Simulation summary

At the r²SCAN level, Ca2Ir2Si (C2/c, #15) shows a plasma energy of 2.46 eV, a root-mean-square Fermi velocity of 4.59 ×10⁵ m/s, a ρλ of 40.3 ×10⁻¹⁶ Ω m², a smallest principal plasma frequency of 1.50 eV, an ωp,max of 3.45 eV and a figure of merit ρλ along the optimal transport axis of 22.0 ×10⁻¹⁶ Ω m².
At the r2SCAN+rVV10 level, Y4IrCl5 (C2/m, #12) shows a plasma energy of 1.37 eV, a root-mean-square Fermi velocity of 2.35 ×10⁵ m/s, a ρλ of 71.5 ×10⁻¹⁶ Ω m², a smallest principal plasma frequency of 0.65 eV, an ωp,max of 2.08 eV and a figure of merit ρλ along the optimal transport axis of 36.6 ×10⁻¹⁶ Ω m².